Simulation summary

[GGA-PBEsol] InAuHf(11-20) surface (space group P-6m2, #187), 9.3 Å film: computed band gap = 0.00 eV
[HSE06] Cr8Rh (space group I4/mmm), (101) surface, 10.8 Å film: computed band gap = 0.00 eV
[HISS] AlZn5Ag4(110) surface (space group P4/mmm, #123), 7.9 Å film: computed band gap = 0.00 eV
[HSE06] GeTe2 (space group I-42d, #122): computed band gap = 0.24 eV [experimental value: GeTe2 (phase not stated): optical gap 0.7 eV (film, crystallised by annealing at 200 C, 100 nm thick, Tauc plot)]
[GGA-PBEsol] Li2PbO3 (space group C2/c), (010) surface, 13.9 Å film: computed band gap = 1.05 eV
[GGA-PBEsol] La2Ni2GeSi (space group P-6m2), (11-20) surface, 6.1 Å film: computed band gap = 0.00 eV
[HSE06] ordered CuGa2PSe0.5S1.5 (space group C2, #5): computed band gap = 1.48 eV
[HSE06] Al2InP2As (space group Imm2, #44): computed band gap = 2.00 eV